Calculations on Sr2P (R-3m) with r2SCAN yield a cell volume per atom of 41.6 A^3/atom.